Simulation summary

Compound; Space group; Case; Theory; Remark; sum of O atomic spin populations [electrons]; sum of Sc atomic spin populations [electrons]; sum of Zr atomic spin populations [electrons]
monoclinic ZrO2; P21/c; Sc on Zr's site next to Sc on Zr's site, charge -1, spin 1/2, about C1 symmetry; HSE06 hybrid DFT; this charge is never the stable one; 1.03; -0.02; -0.02